ZrTi<sub>3</sub>O<sub>8</sub> [Pm], -1.2% uniaxial strain along [010]
functional: DD-RSH-CAM
calculated band-gap energy: 5.27 eV

Pt3Ni3GeSi2 [I-4m2], at 6 GPa
functional: DFT-PBEsol
volume per atom: 13.8 A^3/atom